First-principles data

crystal; space group; case; theory; magnetic moment [μ_B/atom]
CoFCl; P21/m, No. 11; spins parallel; DFT (LDA); 1.0